Computed values

FeBiO4 in Cmmm was studied in PBEsol, where its density of states within about 0.4 eV of the Fermi level equals 0.452 states/eV per atom, its spin polarisation near the Fermi level equals -42.38 % and its largest spin moment on one atom equals 2.201 μB.